Simulation summary

r²SCAN on HSE06 geometries gives the (Sc_Hf + V_O) complex in hafnium(IV) oxide [Pca2_1] (charge +2, spin 1/2, on the O site with 3 Hf at a mean 2.10 Å, about C1 symmetry, nucleus: O with 2 Hf at 2.15 to 2.24 Å and 1 Sc at 2.26 Å, with the most spin) (remark: the electron may be partly the host's own) a ¹⁷O CQ of -11.5 MHz and a spin density integrated over the atom's Voronoi cell of 0.705 electrons.